| crystal | symmetry | theory | remark | average electron effective mass [m₀] |
|---|---|---|---|---|
| SnZnS2 | P63mc, hexagonal | optB88-vdW | - | 0.33 |
| Rb2ScInIBr5 | P1 | PBEsol | doubtful | 0.99 |
| SrMgTi2O6 | Fm-3m, cubic | r²SCAN+D3(BJ) | - | 0.60 |
| BiNbO4 (bismuth niobate) | C2/c, monoclinic | r2SCAN | - | 1.17 |
| Ba2CdSeO6 | Fm-3m | mBEEF | - | 0.19 |
| B7N4P3 | I-4m2, tetragonal | AM05 | - | 0.33 |
| ScAl4Sb3P2 | P1, triclinic | PBEsol | doubtful | 0.55 |
| La3O4Cl | P4/mmm, tetragonal | PBEsol | - | 0.59 |
| Sc2CuAgSe4 | Cm, monoclinic | LMBJ | doubtful | 0.98 |
| Li2TaNbO6 | Imm2 | PBEsol | - | 0.54 |
| ScGaAlN3 | P63mc, hexagonal | PBEsol | - | 0.27 |
| PrTeF | P4/nmm, tetragonal | HSE06 | - | 0.35 |
| KTaF6 | Fm-3m | PBEsol | doubtful | 7.34 |
| AgIn2PS2 | I-4m2, tetragonal | TASK | - | 0.17 |
| Y3H3I2ClBr3 | Cm | r²SCAN+D3(BJ) | doubtful | 1.07 |
| Sr3Se2Te | P-3m1, trigonal | PBEsol | - | 0.36 |
| H2GaBr5 | P1 | HSE06+D3(BJ) | - | 0.63 |
| CsRbZn2Sb2 | P-3m1, trigonal | LDA | - | 0.03 |
| ScAl2Ga2N5 | R3m, rhombohedral | PBEsol | doubtful | 1.00 |
| KN3 (potassium azide) | R-3m, rhombohedral | r2SCAN | - | 1.05 |
| FrScTe2 | P63/mmc | rVV10 | - | 0.57 |
| ZnIn2Cl4 | C2/m | rVV10 | - | 0.84 |
| Mg2Zn4Se5Te | P3m1 | PBEsol | - | 0.12 |
| Cd3Zn4Te7 | R3m, rhombohedral | r²SCAN+rVV10 | - | 0.10 |